First-principles data

Crystal	System	Theory	Remark	Result
amorphous SiO2 with 4.1 OH per 100 Å² of surface	reaction O-H* + Ta(NtBu)(NMe2)3 → O-Ta(NHtBu)(NMe2)3* (Ta(NtBu)(NMe2)3 = (tert-butylimido)tris(dimethylamido)tantalum) at a full inhibitor layer of (dimethylamino)trimethylsilane (bound by SiMe3(NMe2) + H* → SiC3H9* + C2H7N; 2.8 per nm²), less one molecule per cell,, 1.45 nm² supercell, gas pressure 10 Pa	transition-state theory on rev-vdW-DF2//r2SCAN+rVV10	not checked against measurements; one patch of a glass that a learned potential made; the product can fall back, so it assumes a further step that takes 1 s; the slab has a lower form; with estimated vibrations	log10 of the net rate per site in s⁻¹ at 150 °C, ignoring competing reactions -7.2; log10 of the net rate per site in s⁻¹ at 250 °C, ignoring competing reactions -9.1; log10 of the net rate per site in s⁻¹ at 350 °C, ignoring competing reactions -10.4
bare Ru(0001)	reaction SiH2(NEt2)2 → SiH(NEt2)2* + H* (SiH2(NEt2)2 = bis(diethylamino)silane) at a full inhibitor layer of butanethiol (bound by BuSH → C4H9S* + ½ H2; 5.7 per nm²), 1.57 nm² cell, gas at 10 Pa	transition-state theory on rev-vdW-DF2//r2SCAN+rVV10	not checked against measurements; a surface atom is drawn up, over an unknown barrier; from a constrained structure, not a true saddle; the final products' energy is unknown; the inhibitors move aside, over an unknown barrier; with estimated vibrations	log10 of the net rate per site in s⁻¹ at 150 °C, ignoring competing reactions -71.2; log10 of the net rate per site in s⁻¹ at 250 °C, ignoring competing reactions -58.2; log10 of the net rate per site in s⁻¹ at 350 °C, ignoring competing reactions -49.4
amorphous HfO2 surface with 6.7 F atoms per nm²	reaction F* + MoO2Cl2 → MoO2FCl2* (bound by one of its O in the place of that F), 1.19 nm² supercell, gas pressure 10 Pa	transition-state theory on rev-vdW-DF2//r2SCAN+rVV10	this method missed its lab check on sticking probabilities; a lower path may exist; includes a rearrangement of the surface; one patch of a glass that a learned potential made; the product can fall back, so it assumes a further step that takes 1 s; the slab has a lower form; with estimated vibrations	log10 of the net rate per site in s⁻¹ at 150 °C, ignoring competing reactions -6.5; log10 of the net rate per site in s⁻¹ at 250 °C, ignoring competing reactions -7.8; log10 of the net rate per site in s⁻¹ at 350 °C, ignoring competing reactions -8.7; log10 of the net rate per site in s⁻¹ at 450 °C, ignoring competing reactions -9.3
W(110) (clean surface)	reaction [C5H7O2]* + Ru(tmm)(CO)3 → [C5H7O2]Ru(tmm)(CO)2* + CO (Ru(tmm)(CO)3 = tricarbonyl(trimethylenemethane)ruthenium) at a full inhibitor layer of acetylacetone (enol) (bound by Hacac → C5H7O2* + ½ H2; 2.7 per nm²), 1.48 nm² supercell, gas pressure 10 Pa	transition-state theory on rev-vdW-DF2//r2SCAN+rVV10	not checked against measurements; a higher saddle may lie on the way; from a constrained structure, not a true saddle; the product can fall back, so it assumes a further step that takes 1 s; the top may be a constrained point on the way into the layer; with estimated vibrations	log10 of the net rate per site in s⁻¹ at 150 °C, ignoring competing reactions -29.7; log10 of the net rate per site in s⁻¹ at 250 °C, ignoring competing reactions -24.7; log10 of the net rate per site in s⁻¹ at 350 °C, ignoring competing reactions -21.2
bare Cu(111)	reaction Ru(EtCp)2 → C14H17Ru* + H* (by C-H scission; Ru(EtCp)2 = bis(ethylcyclopentadienyl)ruthenium) at a full inhibitor layer of 1-hexene (bound by BuCHCH2 → C6H11* + ½ H2; 2.7 per nm²), less one molecule per cell,, 1.48 nm² cell, gas at 10 Pa	transition-state theory on r2SCAN+rVV10	not checked against measurements; an unconfirmed saddle; assumes that the H is carried off; with estimated vibrations	log10 of the net rate per site in s⁻¹ at 150 °C, ignoring competing reactions 0.0; log10 of the net rate per site in s⁻¹ at 250 °C, ignoring competing reactions 0.0; log10 of the net rate per site in s⁻¹ at 350 °C, ignoring competing reactions -0.1
bare TiN(100)	reaction RuCpEt(CO)2 → Ru(C5H5)Et(CO)* + CO* (RuCpEt(CO)2 = dicarbonyl(cyclopentadienyl)(ethyl)ruthenium) at a full inhibitor layer of butanethiol (bound by BuSH → C4H9S* + ½ H2; 5.6 per nm²), 1.78 nm² cell, gas at 10 Pa	transition-state theory on optB88-vdW//r2SCAN+rVV10	not checked against measurements; a structure isn't fully relaxed; from a constrained structure, not a true saddle; its electronic state is in doubt; other bonds change too; the final products' energy is unknown; the reference layer relaxed to a lower form; with estimated vibrations	log10 of the net rate per site in s⁻¹ at 150 °C, ignoring competing reactions -63.6; log10 of the net rate per site in s⁻¹ at 250 °C, ignoring competing reactions -51.9; log10 of the net rate per site in s⁻¹ at 350 °C, ignoring competing reactions -43.8